First-principles data

At the r2SCAN meta-GGA level, Sm₆IrO₁₂ (R3̄, No. 148) shows an absolute local spin moment on Ir with SOC included and 4f moments omitted of 1.16 μB.